Computed values

[DFT-PBEsol] cadmium-doped HfO₂ in the polar Pca2_1 phase, Cd on 3.12% of cation sites with compensating V_O on 1.56% of O sites, no applied stress, random alloy modelled by one Hf₃₁CdO₆₃ SQS, single-domain, axis convention: 1 the longest axis, 3 parallel to P on the fluorite-referenced branch (remark: not checked against measurements): piezoelectric charge coefficient (d33) = -1.7 pm/V, piezoelectric charge coefficient (d31) = -2.2 pm/V, piezoelectric charge coefficient (d32) = -2.2 pm/V, piezoelectric charge coefficient (d15) = -2.1 pm/V, piezoelectric charge coefficient (d24) = 7.4 pm/V, effective thin-film piezoelectric constant d33,f, clamped in plane, along c = -3.15 pm/V